Calculations on CrBiGeO$_{5}$ in #14 with r²SCAN+U+rVV10 (remark: the magnetic order is undecided) yield a magnetic moment of 0.4 μB/atom. With r²SCAN, we obtain for NbHf$_{3}$C$_{4}$ in #166 a magnetic moment of 0.0 μB/atom. Calculations on MoRuPdO$_{6}$ in #149 with r²SCAN yield a magnetic moment of 0.0 μB/atom. With r²SCAN, we obtain for HfCo$_{2}$Ge in #62 a magnetic moment of 0.0 μB/atom. With r²SCAN, we obtain for CoBa$_{4}$S$_{5}$ in #129 a magnetic moment of 0.0 μB/atom. With r²SCAN, we obtain for Rb$_{2}$GeF$_{6}$ (rubidium hexafluorogermanate) in #136 a magnetic moment of 0.0 μB/atom. Calculations on Al$_{5}$Sr$_{3}$P in #189 with r²SCAN yield a magnetic moment of 0.0 μB/atom. With r²SCAN+rVV10, we obtain for Y$_{3}$CaNa$_{3}$Te$_{7}$ in #160 a magnetic moment of 0.0 μB/atom. Calculations on Ga$_{2}$ZnSrS$_{5}$ in #8 with r²SCAN yield a magnetic moment of 0.0 μB/atom. With HSE, we obtain for ZrNpO$_{4}$ in #141 a magnetic moment of 0.0 μB/atom. With r²SCAN, we obtain for NaAgF4 in Pnna a magnetic moment of 0.0 μB/atom. With r²SCAN, we obtain for Ti4Mn4N in P4/mmm (remark: the magnetic order is undecided) a magnetic moment of 0.0 μB/atom. Calculations on Co5AlSi2 in P4/mmm with r²SCAN yield a magnetic moment of 0.7 μB/atom. With r²SCAN, we obtain for MnNbS2 in R3m a magnetic moment of 1.0 μB/atom. With r²SCAN+rVV10, we obtain for InBi$_{2}$NaSe$_{4}$ in #166 a magnetic moment of 0.0 μB/atom. Calculations on Al$_{5}$Os$_{8}$Re$_{2}$Ta$_{5}$ in #123 with r²SCAN yield a magnetic moment of 0.0 μB/atom.